First-principles data

| formula | system | theory | remark | mean polar displacement of Ti along a [Å] | mean polar displacement of Ti along b [Å] | mean polar displacement of Ti along c [Å] |
|---|---|---|---|---|---|---|
| superlattice of alternating (111) layers of perovskite BaTiO₃ and CaTiO₃ | 1:1 layering, zero stress, R3, pc axes labelled a ≤ b ≤ c | LDA | not checked against measurements | 0.091 | 0.091 | 0.091 |